Simulation summary

Task: estimate the r2SCAN meta-GGA result for Sn3SrO4 (P-62c).
Answer: gap slope with pressure -94.4 meV/GPa, calculated gap slope with log volume 3.98 eV, calculated least direct gap slope with log volume 3.98 eV and hydrostatic bulk modulus 42.2 GPa

Q: What does r2SCAN meta-GGA give for MnTi3S6 (P-31c)?
A: The site moments (Mn) is 4.07 μB and the site moments (S) is 0.03 μB.

Q: What does r2SCAN meta-GGA give for Mo2ScYC3 (Cm)?
A: The absorption of a small sphere in water (400 to 700 nm) is 14 μm²/μm³ and the absorption of a small sphere in water (700 to 1350 nm) is 6.0 μm²/μm³.

Q: What does r2SCAN meta-GGA give for PdWNb6 (I4/mmm)?
A: The volume is 17 Å³ per atom.

Q: What does r2SCAN+rVV10 give for AgK2Cl4 (P4/mmm)?
A: The mean Bader charge (K) is 0.86 e, the mean Bader charge (Ag) is 0.75 e and the mean Bader charge (Cl) is -0.62 e.

Q: What does r2SCAN meta-GGA give for Pd5YTe (P4/mmm) (remark: metallic, and in good metals electrons carry most of the heat)?
A: The electronic thermal conductivity by Wiedemann Franz at 300 K is 20 W/(m K), the bulk over shear modulus is 3.64, the longitudinal sound speed is 4.24 km/s, the transverse sound speed is 1.90 km/s, the mean sound speed is 2.15 km/s, the Debye temperature is 242 K and the minimum lattice thermal conductivity is 0.64 W/(m K).

Q: What does r2SCAN meta-GGA give for Ca2Pd4GaGe3 (P-4m2)?
A: The states at the Fermi level per eV per atom of its element (Ca 3d) is 0.40, the states at the Fermi level per eV per atom of its element (Pd 4d) is 0.29, the states at the Fermi level per eV per atom of its element (Ga 4s) is 0.052, the states at the Fermi level per eV per atom of its element (Ga 4p) is 0.49, the states at the Fermi level per eV per atom of its element (Ge 4s) is 0.049 and the states at the Fermi level per eV per atom of its element (Ge 4p) is 0.56.

Q: What does r2SCAN meta-GGA give for AgRhY3 (C2/m)?
A: The absorption of a small sphere in water (400 to 700 nm) is 21 μm²/μm³ and the absorption of a small sphere in water (700 to 1350 nm) is 5.7 μm²/μm³.

Q: What does r2SCAN+U give for V2MnBaK2O8 (P-3m1)?
A: The field gradient Vzz (V) is -1.63 ×10²¹ V/m², the field gradient's asymmetry (V) is 0.00, the quadrupole coupling size (V) is 2.05 MHz and the highest NQR line (V) is 0.440 MHz.

Task: estimate the r2SCAN meta-GGA result for sulvanite Cu3VS4 (P-43m).
Answer: shear modulus 27.9 GPa, Young's modulus 69.9 GPa, Poisson ratio 0.25, density 3.95 g/cm³, hydrostatic bulk modulus 46.7 GPa and universal anisotropy index 0.47
In experiments on Cu3VS4 (P-43m), the density is 4 g/cm³ (sulvanite).

Task: estimate the r2SCAN meta-GGA result for InZn5Y2 (Cmcm).
Answer: nearest neighbours (Zn–Zn) 2.49 Å, nearest neighbours (Zn–In) 2.61 Å and nearest neighbours (Y–Zn) 3.04 Å

Task: estimate the r2SCAN meta-GGA result for Cs2Pa3O8 (C2/m).
Answer: energy of formation -3.3 eV per atom

Q: What does r2SCAN shifted to the HSE06 gap give for monoclinic SnLi2O3 (C2/c)?
A: The refractive index at long wavelengths is 1.82, the electronic permittivity is 3.30, the refractive index at 589 nm is 1.84, the birefringence at long wavelengths is 0.033, the birefringence at 589 nm is 0.034 and the Abbe number is 45.

Q: What does r2SCAN+rVV10 give for ZnCeKTe3 (Cmcm)?
A: The energy of formation is -1.3 eV per atom.

Q: What does r2SCAN+U shifted to the HSE06 gap give for UEuO3 (Pnma)?
A: The refractive index at 589 nm (along a) is 2.72, the refractive index at 589 nm (along b) is 2.73 and the refractive index at 589 nm (along c) is 2.76.

Task: estimate the r2SCAN+U result for Mn2Sr2RaSi4O14 (C2).
Answer: gap slope with pressure 15.4 meV/GPa, calculated gap slope with log volume -1.60 eV, calculated least direct gap slope with log volume -1.19 eV, log moment slope with log volume 0.11 and hydrostatic bulk modulus 104 GPa